Simulation summary

Q: What does r2SCAN with HSE06 band edges give for ZrO2 covered by Cu3V (remark: a learned potential made the glass; doubtful)?
A: The p-type Schottky barrier is 3.88 eV.

Q: What does r2SCAN with HSE06 band edges give for ZrO2 covered by CrY (remark: a learned potential made the glass; doubtful)?
A: The p-type Schottky barrier is 4.34 eV.

Q: What does r2SCAN with HSE06 band edges give for HfNi on amorphous Al2O3 (remark: a learned potential made the glass; doubtful)?
A: The p-type Schottky barrier is 4.56 eV.

Task: estimate the r2SCAN with HSE06 band edges result for ZrO2 covered by BiRe (remark: a learned potential made the glass; doubtful).
Answer: p-type Schottky barrier 3.62 eV